Compound, Space group, Method, Remark, Formation energy per atom [eV/atom], experimental value
CaZrSb, P4/nmm, HSE06, doubtful: it includes the strain energy of another functional's geometry, -0.89, -
AgLaSn, I4/mmm, r2SCAN, -, -0.54, -
Al3PAs2, I4/mmm, HSE06, doubtful: it includes the strain energy of another functional's geometry, -0.30, -
LaHfPd2Ga2, P-3m1, HSE06, doubtful: it includes the strain energy of another functional's geometry, -0.90, -
Hf4AlPb, I422, r2SCAN+SOC, -, -0.21, -
rock salt AlP, Fm-3m, PET-OMat-S (machine-learned potential), -, -0.34, AlP (F-43m): formation enthalpy -39.3 kcal/mol (298 K)
Sc4GaN5, C2/m, PBEsol, -, -1.65, -
ordered Sc0.5In0.5N, Pmmn, r2SCAN, -, -1.05, -
A15 Cr3Si, -, HSE06, -, 0.44, formation enthalpy -33.7 kcal/mol (298 K)
Pb2ZnSn2S5, R-3m, r2SCAN, -, -0.53, -
ZrRuI6, P31m, r2SCAN+rVV10, -, -1.03, -
ordered Mg0.2Zn0.8Se, I-4, r2SCAN+D3(BJ)-ATM, -, -0.95, -
LaBiO2Te, I4mm, RPA@r2SCAN, -, -2.08, -
LaWN2, P4/mmm, PBEsol, -, -1.16, -
TiIrCdAl, F-43m, r2SCAN+D3(BJ)-ATM, -, -0.52, -
SrScSb, I4/mmm, r2SCAN, -, -0.96, -
ZrRhPdCu, Pmmm, r2SCAN+SOC, -, -0.66, -
Ba2PtH4, I4/mmm, PBEsol, -, -0.61, -
SrCaCuGa, Amm2, AM05, -, -0.19, -
ZrTeS4, P2/m, r2SCAN+rVV10, -, -0.92, -
Hg3ZnSeSTe2, Amm2, r2SCAN, -, -0.31, -
CsSnSb, P3m1, PBEsol, -, -0.36, -
ordered RbIn0.5Ga0.5H2, Amm2, PBEsol, -, -0.20, -
ordered In0.25Ga0.75P0.25As0.75, Pmm2, r2SCAN, -, -0.43, -